Q: What does BSE on r2SCAN give for BCuHg2Se4 (I-42m)?
A: The linear dichroism of the B K edge is 5.74 Mb.

Task: estimate the BSE on r2SCAN result for Ag2AlBS4 (I-4).
Answer: linear dichroism of the B K edge 3.70 Mb